Q: What does HSE06 on r2SCAN+rVV10 geometries give for Al:Hf0.25Zr0.75O2 in the antipolar Pbca phase, 12.5 cation% Al, with compensating V_O on 3.12% of O sites (fully relaxed, single Zr21Hf7Al4O62 SQS) (remark: not checked against measurements; a more distorted form of the stress-free polar phase is lower)?
A: The highest occupied level relative to that of the polar Pca2_1 phase, aligned at the anions is 0.05 eV and the CBM relative to the polar Pca21 phase's CBM, anion-aligned is 0.01 eV.

Task: estimate the HSE06 on r2SCAN+rVV10 geometries result for antipolar orthorhombic (Pbca) ZrO2 with Tm on 18.8% of the cation sites and compensating vacancies on 4.69% of the O sites (stress-free, one quasi-random Zr26Tm6O61 cell) (remark: not checked against measurements; the polar phase is strongly distorted; a more distorted form of the stress-free antipolar phase is lower; 4f levels left out).
Answer: highest occupied level relative to that of the polar Pca2_1 phase, aligned at the anions -0.06 eV and CBM relative to the polar Pca21 phase's CBM, anion-aligned 0.02 eV